Calculated properties

ReNCl4 (rhenium nitride tetrachloride) (I4) by r²SCAN+rVV10 → volume per atom 23 Å^3/atom